| compound | space group | case | expt. | theory | remark | result |
|---|---|---|---|---|---|---|
| tetragonal As2Co2Sr | No. 139 | - | - | PBEsol | - | ΔEf -0.65 eV atom⁻¹ |
| rhombohedral Al7P6Sb | No. 160 | - | - | PBEsol | - | computed band-gap energy 0.00 eV |
| trigonal Al4In2N3P3 | No. 156 | - | - | MACE-MPA-0 (machine-learned potential) | - | elastic stiffness constant C44 35.09 GPa; polycrystalline Poisson's ratio ν (Hill average) 0.326; calculated Vickers hardness (empirical relation) 6.035 GPa; polycrystalline P-wave velocity 6.397 km/s; transverse acoustic velocity vT in polycrystalline form 3.251 km/s; Debye temperature derived from elastic moduli 419.5 K |
| hexagonal SiSn | No. 187 | - | - | HSE06 | - | computed band-gap energy 0.67 eV |
| Ti2VMo9 | Immm | - | - | r2SCAN | - | density ρ 9.098 g/cc; mean nearest-neighbour distance 2.695 Å; a 4.432 Å; unit cell dimension b 6.265 Å; cell length c 13.28 Å; mean interatomic distance between vanadium and its 8 nearest neighbouring atoms 2.692 Å |
| orthorhombic CoHf2N | No. 63 | -0.8% uniaxial strain along [010] | - | r2SCAN | - | DOS near EF (about ±0.2 eV) 0.621 states/eV per atom; energy relative to the unstrained structure 0.643 meV per atom; axial stress under uniaxial loading (tensile positive) -1.975 GPa |
| trigonal CV2 | No. 164 | +1.8% shear strain between [0001] and [1-100] | unstrained VC0.5 (alloy, orthorhombic, Pbcn): band gap 0 eV (a metal, no gap) | HSE06 | - | computed band-gap energy 0.00 eV |
| Ta2VCo2Ni | C2/m | - | - | r2SCAN | without LO-TO splitting | maximum zone-center phonon frequency (no LO-TO splitting) 358 1/cm |
| rhombohedral In5NP4 | No. 160 | - | - | r2SCAN | - | lowest optical-branch frequency at the BZ center (negative for an imaginary mode) 38.19 1/cm |
| BaIrNiAu | R3m | - | - | HSE06 | - | ΔEf -0.11 eV atom⁻¹ |
| rhombohedral I2K | No. 166 | - | - | PBEsol | - | computed Eg^dir 1.685 eV |
| SnSi3 | Cmcm | -1% biaxial strain in the (001) plane | - | LAK | - | DOS near EF (about ±0.2 eV) 0.069 states/eV per atom |
| Cd3ZnSeTe3 | Pmm2 | - | - | PBEsol | without LO-TO splitting | maximum zone-center phonon frequency (no LO-TO splitting) 184 1/cm |
| AlAsO4 | Cmmm | - | - | vdW-DF-cx | - | average electron effective mass 0.31 m_0 |
| rhombohedral ILiO6Ti2 | No. 146 | - | - | PBEsol | - | computed Eg^dir 0.364 eV |
| half-Heusler PtSbSc | - | -2% biaxial strain in the (110) plane | - | PBEsol | without LO-TO splitting | maximum zone-center phonon frequency (no LO-TO splitting) 247 1/cm |